DFT-r2SCAN predicts that LiNi8Si8Te8 (space group R-3m) has a volume per atom of 18.5 Å³/atom. DFT-r2SCAN gives Mn$_2$Co$_2$GeSi (space group P4mm, no. 99) a volume per atom of 13.2 Å³/atom. DFT (LDA) predicts that TiCuSi (space group P4/nmm, no. 129) has a volume per atom of 13.1 Å³/atom. HSEsol predicts that Al5Si18C20PN4 (space group P1) has a volume per atom of 10.2 Å³/atom. DFT-r2SCAN gives LiCuMg$_2$Te$_3$ (space group Cmcm, no. 63) a volume per atom of 29.9 Å³/atom. r²SCAN+rVV10 gives HgZnSnGeP4 (space group I-4) a volume per atom of 22.2 Å³/atom. DFT-r2SCAN predicts that Sm2OS2 (space group P21/c) has a volume per atom of 20.6 Å³/atom. r²SCAN+rVV10 gives LiInTe (space group P4/nmm) a volume per atom of 27.1 Å³/atom. DFT-r2SCAN predicts that Ga2SiO5 (space group Pnma) has a volume per atom of 11.2 Å³/atom. DFT-r2SCAN gives SrHfSiO$_5$ (space group C2/c, no. 15) a volume per atom of 13.3 Å³/atom. DFT-r2SCAN gives CaB$_3$N (space group P2$_1$/c, no. 14) a volume per atom of 10.2 Å³/atom. DFT-r2SCAN gives Fe$_{17}$Al$_{36}$ (space group P4/mmm, no. 123) (NSP calculation) a volume per atom of 12.7 Å³/atom. DFT-r2SCAN predicts that NaGdI$_4$ (space group P2/c, no. 13) has a volume per atom of 41.9 Å³/atom. r²SCAN+U gives Mg$_7$Fe$_2$O$_9$ (space group C2, no. 5) a volume per atom of 9.5 Å³/atom. DFT-r2SCAN predicts that SrCr3O4 (space group Pm-3n) has a volume per atom of 12.4 Å³/atom. DFT-r2SCAN predicts that Ca$_2$PbY$_2$O$_4$(BO$_3$)$_2$ (space group P2$_1$/c, no. 14) has a volume per atom of 12.2 Å³/atom.